DFT results

At the optB88-vdW level, the point defect Cd_In in InZnLa (P6_3mc, #186) (site fraction 1/8) (remark: doubtful: it includes the strain energy of another functional's geometry) shows a substitutional energy of 0.5 eV.